{"compound": "LaInS3", "space_group": "Pnma", "method": "r²SCAN", "volumetric mass density [g cm⁻³]": 5.22, "E_hull (compound itself excluded from the hull) [meV atom⁻¹]": 20, "cohesive energy [eV/atom]": 4.66, "measured": "LaInS3 (orthorhombic, Pbam): density 4.58 g/cm³ (X-ray density)"}
{"compound": "TaNb3V4O20", "space_group": "Pm", "method": "r²SCAN", "volumetric mass density [g cm⁻³]": 3.54, "E_hull (compound itself excluded from the hull) [meV atom⁻¹]": 0, "cohesive energy [eV/atom]": 6.42}
{"compound": "GaCrO3", "space_group": "C2/c", "method": "r2SCAN+U", "volumetric mass density [g cm⁻³]": 5.35, "E_hull (compound itself excluded from the hull) [meV atom⁻¹]": 1}
{"compound": "Fe3N", "space_group": "C2221", "method": "r²SCAN", "volumetric mass density [g cm⁻³]": 7.21, "E_hull (compound itself excluded from the hull) [meV atom⁻¹]": 76, "cohesive energy [eV/atom]": 4.71, "density of states at the Fermi level [per eV per atom]": 0.44, "measured": "Fe3N (P6322): density 7.353 g/cm³ (X-ray density)"}
{"compound": "epsilon-Ag2V4O11", "method": "r²SCAN", "volumetric mass density [g cm⁻³]": 4.86, "E_hull (compound itself excluded from the hull) [meV atom⁻¹]": 4, "cohesive energy [eV/atom]": 5.39}
{"compound": "PbNd4Te3", "space_group": "I4/mmm", "method": "r²SCAN", "volumetric mass density [g cm⁻³]": 7.41, "E_hull (compound itself excluded from the hull) [meV atom⁻¹]": -5, "density of states at the Fermi level [per eV per atom]": 0.41}
{"compound": "Cd(SeH)Br", "space_group": "P63mc", "method": "r2SCAN+rVV10", "volumetric mass density [g cm⁻³]": 4.85, "E_hull (compound itself excluded from the hull) [meV atom⁻¹]": 44, "cohesive energy [eV/atom]": 2.50}
{"compound": "Y16SnC7S8", "space_group": "P-1", "method": "HSE06", "volumetric mass density [g cm⁻³]": 4.94, "E_hull (compound itself excluded from the hull) [meV atom⁻¹]": 85}
{"compound": "Ba2LaPd9", "space_group": "R-3m", "method": "r²SCAN", "volumetric mass density [g cm⁻³]": 9.52, "E_hull (compound itself excluded from the hull) [meV atom⁻¹]": 19, "cohesive energy [eV/atom]": 4.34, "density of states at the Fermi level [per eV per atom]": 0.45}
{"compound": "Sb4As2Se3", "space_group": "P-3m1", "method": "HSE06+D3", "volumetric mass density [g cm⁻³]": 6.63, "E_hull (compound itself excluded from the hull) [meV atom⁻¹]": 63}
{"compound": "thorite (ThSiO4)", "method": "r²SCAN", "volumetric mass density [g cm⁻³]": 6.65, "E_hull (compound itself excluded from the hull) [meV atom⁻¹]": -19, "cohesive energy [eV/atom]": 7.29, "measured": "density 6.7 g/cm³ (tetragonal, 298 K)"}
{"compound": "Cd2Nb2O7", "space_group": "Fd-3m", "method": "r2SCAN+rVV10", "volumetric mass density [g cm⁻³]": 6.25, "E_hull (compound itself excluded from the hull) [meV atom⁻¹]": 13, "cohesive energy [eV/atom]": 5.68, "measured": "density 6.28 g/cm³ (cubic, 298 K)"}